Calculated properties

Al3PtNb12 (space group Pmmm)
functional: DFT (r2SCAN)
heat of formation: -0.3 eV/atom

Mn2TeO6 (space group P42/mnm)
functional: r2SCAN+U
heat of formation: -1.7 eV/atom

HgRbFrF4 (space group I4mm)
functional: DFT (r2SCAN)
heat of formation: -2.4 eV/atom

U2ScCs3Se6 (space group C2/m)
functional: r2SCAN+rVV10
heat of formation: -1.7 eV/atom

Li2TeCl6 (space group P-31m)
functional: r2SCAN+rVV10
heat of formation: -1.4 eV/atom

CaCu2SiS4 (space group I-42m)
functional: DFT (r2SCAN)
heat of formation: -1.0 eV/atom

La5Ge3P (space group P63/mcm)
functional: DFT (r2SCAN)
heat of formation: -1.1 eV/atom

Rb2H2TeSe (space group Pm)
functional: r2SCAN+rVV10
heat of formation: -0.7 eV/atom

InZn5Hf6 (space group Immm)
functional: DFT (r2SCAN)
heat of formation: -0.2 eV/atom

Ga2AuRh4Cr (space group P4/mmm)
functional: DFT (r2SCAN)
heat of formation: -0.4 eV/atom

C15H9Br3N2O4S (space group P-1)
functional: r2SCAN+rVV10
heat of formation: -0.2 eV/atom

InMg3Ca2 (space group R-3m)
functional: DFT (r2SCAN)
heat of formation: -0.3 eV/atom

Nb2VRh (space group P42/mmc)
functional: DFT (r2SCAN)
heat of formation: -0.3 eV/atom

Fr2ZnGe (space group Cmcm)
functional: DFT (r2SCAN)
heat of formation: -0.1 eV/atom

AgPt3Ba8 (space group R-3m)
functional: r2SCAN+rVV10
heat of formation: -0.5 eV/atom

ZrFe4Ge2 (space group Pnnm)
functional: DFT (r2SCAN)
heat of formation: -0.3 eV/atom

AlZnSc2 (space group Fm-3m)
functional: DFT (r2SCAN)
heat of formation: -0.4 eV/atom

AlScY2O6 (space group P21/c)
functional: DFT (r2SCAN)
heat of formation: -3.7 eV/atom

MnPmO3 (space group Pnma)
functional: r2SCAN+U
heat of formation: -3.0 eV/atom

Ca2Pd6BAs (space group Pmmn)
functional: DFT (r2SCAN)
heat of formation: -0.7 eV/atom

Al2Cu3PdHf2 (space group P3m1)
functional: DFT (r2SCAN)
heat of formation: -0.5 eV/atom

C6H12N6O9Pb (space group P-1)
functional: r2SCAN+rVV10
heat of formation: -0.5 eV/atom

CrTl2F6 (space group P-3m1)
functional: r2SCAN+U
heat of formation: -2.4 eV/atom

Ba3CaRe2N6 (space group P-3m1)
functional: DFT (r2SCAN)
heat of formation: -1.0 eV/atom